Formula & Space group & Case & Functional & Remark & Result \\
\hline
amorphous SiO$_{2}$ with a surface OH density of 4.1 nm⁻² & - & band of the Si-O stretch of OH bonded to Si (mixed with the motion of the slab's own bonds; the lower in wavenumber of 2 such; 2 modes per cell) at the reacting site after the step O-H* + SiH3(NiPr2) → O-SiH3* + HNiPr2, simulation cell of 1.5 nm² & rev-vdW-DF2 & such values missed their lab check in r2SCAN+rVV10; one small patch, and a learned potential made the glass; the product may have lower forms & intensity-weighted band centre (harmonic) 919 1/cm \\
amorphous Si$_{3}$N$_{4}$ surface terminated with 4.3 NH$_{2}$ and 4.3 NH groups per nm² & - & band of the scissor of NH2 bonded to Si (4 modes per cell) at the reacting site before the step N-H* + HfCl4 → N-HfCl3* + HCl, simulation cell of 1.2 nm² & r²SCAN+rVV10 & such values missed their lab check in r2SCAN+rVV10; one small patch, and a learned potential made the glass & intensity-weighted band centre (harmonic) 1551 1/cm; harmonic frequency with H replaced by D 1162 1/cm \\
HfO2 & Pca21 & Zr on Hf's site next to interstitial H, charge -1, C1 symmetry, local vibrational mode: the highest of 3 & RPBE at r²SCAN's lattice & - & harmonic wavenumber 1556 1/cm \\
zinc oxide (ZnO) & - & ($\mathrm{N_{O}}$–$\mathrm{V_{O}}$) defect complex, charge +1, Cs symmetry, local vibrational mode: the highest of 3 found about its light atoms & PBEsol at r²SCAN's lattice & its lab check passed, but had no case like this & harmonic wavenumber 688 1/cm \\
OH-functionalized Si(111) surface with one group bonded to each top-layer Si & - & band of the Si-O stretch of OH bonded to Si (4 modes per cell) at the reacting site after the step O-H* + MoO2Cl2 → O-MoO2Cl* + HCl, simulation cell of 1.2 nm² & GGA-PBEsol & an idealized termination; the product may have lower forms & intensity-weighted band centre (harmonic) 808 1/cm \\
hydroxylated α-Al$_{2}$O$_{3}$(0001) slab bearing 15.3 bridging OH per square nanometer of surface & - & band of the Mo-O stretch of O bonded to Al and Mo (one mode per cell) at the reacting site before the step O-MoCl4* + H2O → O-MoCl3(OH)* + HCl (earlier: MoCl5 binds at O-H and loses Cl as HCl), simulation cell of 1.4 nm² & r²SCAN+rVV10 & such values missed their lab check in r2SCAN+rVV10 & harmonic wavenumber 924 1/cm; harmonic frequency with H replaced by D 923 1/cm \\
amorphous InGaZnO4 with 6.9 OH per nm² & - & band of the symmetric C-H stretch of CH3 bonded to Sn (3 modes per cell) at the reacting site before the step O-SnMe3* + H2O → O-SnMe2(OH)* + CH4 (earlier: SnMe4 binds at O-H and loses Me as CH4), 1.2 nm² cell & GGA-PBEsol & such values missed their lab check in r2SCAN+rVV10; one small patch, and a learned potential made the glass & intensity-weighted band centre (harmonic) 2948 1/cm \\
p(2×2)-O on Ru(0001) at a quarter monolayer in hcp hollows & - & band of the Ru-O stretch of O bonded to three Ru and Si (one mode per cell) at the reacting site after the step SiMe3(NMe2) → SiMe3* + NMe2*, simulation cell of 1.0 nm² & rev-vdW-DF2 & such values missed their lab check in r2SCAN+rVV10; the product may have lower forms & harmonic wavenumber 336 1/cm \\